Crystal; Symmetry; Theory; Magnetization M [Bohr magnetons per atom]
Pt2CsTe3; No. 59; r2SCAN+rVV10; 0.0